DFT results

| Crystal | Space group | System | Functional | Remark | Calculated band gap [eV] |
|---|---|---|---|---|---|
| MnPd9V2 | P4/mmm, No. 123 | - | HSE06 | - | 0.00 |
| Ag2AsF5O | Imm2, No. 44 | (001) biaxial strain, ε_∥ = +2%, ε_⊥ = 0 | DD-RSH-CAM | - | 6.58 |
| Al2Be8CoIr | P-4m2, No. 115 | +1% axial strain along [100] at fixed cross-section | PBEsol0 | doubtful: the k-points may have missed a band edge, or a crossing of bands | 1.30 |
| AgLi3Se8Y4 | P-3m1, No. 164 | - | HSE12s | - | 1.99 |
| LiBaH3 | Pm-3m | - | HSE06@PBE | - | 3.27 |
| Ca3Ga3O14SbSi2 | P321, No. 150 | ε_biax = -1.5% in the (0001) plane | PBEsol | - | 3.68 |
| InPd2SbTi2 | Ama2, No. 40 | at 2.5 GPa | HSE06 | - | 0.75 |
| Cu2S3SiTeZn | Amm2, No. 38 | Cm ordered phase, 42% dissimilar pairs | GW (G0W0@PBEsol) | - | 1.37 |
| C10H10Br4 | P21/c, No. 14 | at 6 GPa | GAM | - | 2.52 |
| Be4CdS3Te2 | Imm2, No. 44 | +1.12% shear deformation between [001] and [100] | HSE06 | - | 1.59 |
| As2CsMg4Sb | P4/mmm, No. 123 | - | LDA | - | 0.82 |
| Au3Cu3Pt2 | P2/m, No. 10 | - | MN12-L | - | 0.00 |